HfO2(-111) (monoclinic, fluorinated, F coverage 18.3 nm⁻²), Al atom (bonded to 2 C, and to F of the surface) of intact adsorbed AlEt3, θ = 0.76 nm⁻² by r2SCAN ΔSCF on r2SCAN+rVV10 geometries (remark: not checked against measurements; the surface is metastable, as it has a lower form; partly dissociated, with a bond stretched by over 18%; a bond of the surface opens) => core-level Al 2p3/2 binding-energy shift (relative to Al bonded to 3 C in gaseous AlEt3) 1.23 eV, initial-state part of the Al 2p3/2 shift (relative to Al bonded to 3 C in gaseous AlEt3) 2.28 eV, final-state (screening) part of the Al 2p3/2 shift (relative to Al bonded to 3 C in gaseous AlEt3) -1.05 eV